{"formula": "Ta at the Σ5 (310)[001] symmetric tilt grain boundary in fcc Ir", "case": "Ir-site substitution, solute areal density 4.28 nm⁻²", "xc": "PBEsol + spin-orbit coupling + Landauer transport", "remark": "the same calculation in r2SCAN missed its lab check on pure metals' clean boundaries; may not be converged", "impurity-induced excess boundary resistance (resistance × area) [fΩ m²]": 0.21, "AR [fΩ m²]": 1.04, "1 − T̄ (T̄ = mean electron transmission probability) [%]": 66.9, "ballistic Landauer conductance per unit area [×10¹⁵ S/m²]": 0.6456}
{"formula": "Mn guest atoms at the symmetric (11-24)[1-100] tilt boundary of hcp Ru", "case": "Ru-site substitution, solute areal density 3.1 nm⁻²", "xc": "LDA + Landauer transport", "remark": "the same calculation in r2SCAN missed its lab check on pure metals' clean boundaries; what a magnetic solute adds depends strongly on the functional; may not be converged", "impurity-induced excess boundary resistance (resistance × area) [fΩ m²]": -0.066, "AR [fΩ m²]": 0.668, "1 − T̄ (T̄ = mean electron transmission probability) [%]": 54.0, "ballistic Landauer conductance per unit area [×10¹⁵ S/m²]": 0.8088}